DFT results

compound	space group	system	method	remark	result
Cd3ZnSe2Te2	P3m1	-	vdW-DF2	without LO-TO splitting	highest optical phonon frequency at Γ 170 cm-1
wurtzite BeSe	P6_3mc	-	PBEsol	-	cell volume per atom 17.0 Å3/atom
ZnMoN2	P6_3/mmc	-0.5% (0001) biaxial strain	LDA	-	cell volume per atom 9.4 Å3/atom
CsPbTlCl6	P312	-	r2SCAN	without LO-TO splitting	highest optical phonon frequency at Γ 240 cm-1
Ti2PdN	R-3m	-	HSE12+SOC	-	density of electronic states g(E) within roughly 0.2 eV on either side of the Fermi level 0.344 states/eV per atom; average Fermi velocity 4.992 10⁵ m/s
Mg2Zn3S4Se	Imm2	-	MS1	doubtful: it includes the strain energy of another functional's geometry	E_f -1.06 eV atom⁻¹
BeSeO4	I-4	-	PBEsol	-	total (electronic + ionic) dielectric constant 5.0
RbK2ReO4	I-4	+1.6% (001) biaxial strain	SevenNet-0 (machine-learned potential)	without LO-TO splitting	highest optical phonon frequency at Γ 748 cm-1
Bi2STeF2	P3m1	-	rVV10	-	c13 32.06 GPa; c33 48.67 GPa; c44 5.80 GPa; Poisson's ratio (Hill) 0.372
In4AlN5	Imm2	ε_[010] = +2.4%, uniaxial	PBEsol	without LO-TO splitting	highest optical phonon frequency at Γ 651 cm-1
Zn8SeTe7	P3m1	-	PBEsol	-	frequency of the lowest Γ-point optical mode (negative values denote imaginary frequencies) 20.61 cm-1
SnSi4C5	I-4	-	mBJ	-	calculated min. direct gap 2.965 eV